Calculated properties

When Cu2MnO8P2 (P1) is calculated with HSE06 hybrid DFT, the calculated direct band gap is 2.79 eV.
When CuF4Pb (I4/mcm) is calculated with HSE06 hybrid DFT, the calculated direct band gap is 4.25 eV and the calculated band gap with SOC is 4.10 eV.
We ran HSE06 hybrid DFT on C15H14O5 (P2_1) and found that its calculated direct band gap is 4.18 eV and its calculated band gap with SOC is 4.18 eV.
We ran r2SCAN meta-GGA on SnP2O7 (P21/c) and found that its calculated direct band gap is 4.99 eV and its calculated band gap with SOC is 4.97 eV.
We ran HSE06 hybrid DFT on MnWO4 (P21/c) and found that its calculated direct band gap is 0.84 eV and its calculated band gap with SOC is 0.83 eV.
We ran HSE06 hybrid DFT on NaO6OsY2 (P2_1/c) and found that its calculated direct band gap is 2.82 eV.
When C10H6Br6HgN2 (C2/m) is calculated with HSE06 hybrid DFT, the calculated direct band gap is 3.57 eV, the calculated band gap with SOC is 3.54 eV and the calculated Eg^dir (with SOC) is 3.54 eV.
We ran HSE06 hybrid DFT on Rb2VBrCl6 (C2) and found that its calculated direct band gap is 2.48 eV.
When As2BaFeO8 (C2/m) is calculated with HSE06 hybrid DFT, the calculated direct band gap is 1.73 eV.
When magnesium diselenite (Pbcn) is calculated with GW (G₀W₀@r2SCAN), the calculated direct band gap is 5.50 eV, the Z factor at the valence band edge is 0.79, the Z factor at the conduction band edge is 0.81, the calculated band gap with SOC is 5.49 eV and the calculated Eg^dir (with SOC) is 5.49 eV.
When C10H18N2O7Zn (P-1) is calculated with HSE06 hybrid DFT, the calculated direct band gap is 4.81 eV and the calculated band gap with SOC is 4.81 eV.
When C7H19IN2 (P2_1) is calculated with HSE06 hybrid DFT, the calculated direct band gap is 5.88 eV, the calculated band gap with SOC is 5.60 eV and the calculated Eg^dir (with SOC) is 5.63 eV.
When AgCaF6Mg (P4_2nm) is calculated with HSE06 hybrid DFT, the calculated direct band gap is 2.57 eV.
When Cl6MgMoRb (P312) is calculated with HSE06 hybrid DFT, the calculated direct band gap is 4.13 eV.
When Bi2CuO12Se4 (P2_1/c) is calculated with r2SCAN+U, the calculated direct band gap is 2.44 eV and the calculated band gap with SOC is 2.26 eV.
We ran HSE06 hybrid DFT on AgB2Br8Tl (R-3) and found that its calculated direct band gap is 4.74 eV, its calculated band gap with SOC is 4.39 eV and its calculated Eg^dir (with SOC) is 4.43 eV.
When CoF5Mg (P2_1/c) is calculated with HSE06 hybrid DFT, the calculated direct band gap is 4.08 eV.
We ran HSE06 hybrid DFT on C12H6F2N2O4Zn (Fdd2) and found that its calculated direct band gap is 4.61 eV and its calculated band gap with SOC is 4.61 eV.
When AsO7Sc3 (R3m) is calculated with HSE06 hybrid DFT, the calculated direct band gap is 6.44 eV and the calculated band gap with SOC is 6.25 eV.
We ran HSE06 hybrid DFT on Ag2GaSbSe4 (I-4) and found that its calculated direct band gap is 1.73 eV, its calculated band gap with SOC is 1.30 eV and its calculated Eg^dir (with SOC) is 1.59 eV.
When C6CdFeFr2N6 (Fm-3m) is calculated with HSE06 hybrid DFT, the calculated direct band gap is 5.65 eV, the calculated band gap with SOC is 5.42 eV and the calculated Eg^dir (with SOC) is 5.62 eV.
We ran HSE06 hybrid DFT on AgCaSbTe3 (P2_1/m) and found that its calculated direct band gap is 1.34 eV, its calculated band gap with SOC is 0.96 eV and its calculated Eg^dir (with SOC) is 1.02 eV.
When MnSc2TeO8 (Cmmm) is calculated with GW (G₀W₀@r2SCAN), the calculated direct band gap is 2.94 eV, the calculated band gap with SOC is 2.72 eV, the Z factor at the valence band edge is 0.71 and the Z factor at the conduction band edge is 0.71.
We ran HSE06 hybrid DFT on Ag2SnF6 (P42/mnm) and found that its calculated direct band gap is 3.31 eV, its calculated band gap with SOC is 3.17 eV and its calculated Eg^dir (with SOC) is 3.23 eV.